First-principles data

Se<sub>5</sub>TaV (P-1, #2) | AM05 | D(E) averaged from about 0.4 eV below to about 0.4 eV above E<sub>F</sub> 0.566 states/eV per atom